Mg5In2Ga(100) surface (I4/mmm), 6.7 Å film by optB88-vdW (remark: doubtful) -> DOS within ~0.2 eV of E_F 0.512 states/eV per atom
BiInMn2O6 (R3), Sn substituting for Bi, 1 in 4 by HSE (remark: doubtful: it includes the strain energy of another functional's geometry) -> substitutional energy -1.92 eV
Ti2RuNiSb2 (I-42d), (110) surface, 6.3 Å film by GGA-PBEsol -> surface energy 1.81 J/m²
ZrRu6P4 (P-6m2), neutral P-on-Ru antisite (4-fold site), 33-atom cell by HSE -> DOS within ~0.4 eV of E_F 0.243 states/eV per atom
BaPt2Ga2(100) surface (P4/nmm), 8.9 Å film by HSE -> work function φ 3.31 eV
ZnAlPS (R3m, #160), substitutional B impurity at the Zn site, 1-in-16 replacement by GGA-PBEsol (remark: doubtful) -> substitutional energy 3.13 eV
LiDySe2(11-20) surface (R-3m), 4.0 Å film by PBEsol+SOC -> conduction band minimum below the vacuum level 4.92 eV
MgYHgTl (F-43m), (110) surface, 15.3 Å film by GGA-PBEsol -> surface energy 0.78 J/m²
InSnSb(11-20) surface (P6_3mc), 6.4 Å film by r²SCAN -> conduction band minimum below the vacuum level 3.98 eV
Ta4AlSi (P4/mcc), neutral Ta monovacancy (V(Ta)), 24-atom cell by HSE03 -> DOS within ~0.4 eV of E_F 0.463 states/eV per atom
HfSnSe4, two-dimensional (2D) nanosheet by LDA -> calculated E_gap 0.00 eV
SrZn2Al5(010) surface (Immm), 11.0 Å film by GGA-PBEsol -> work function φ 4.14 eV
YSc2Zn (P4mm), neutral Zn antisite on the Sc site (Zn(Sc)) (13-fold site), 32-atom cell by HSE -> DOS within ~0.4 eV of E_F 0.938 states/eV per atom
Co2AgAl4(11-20) surface (R-3m), 4.2 Å film by MS0 -> magnetization M 0.42 μ_B/atom
Zr2TiGeO8(010) surface (Cmmm), 10.0 Å film by r²SCAN+D3(BJ) -> surface energy 1.34 J/m²
Mg2Pd2In3(100) surface (C2/m), 13.7 Å film by vdW-DF-cx (remark: doubtful) -> DOS within ~0.2 eV of E_F 0.481 states/eV per atom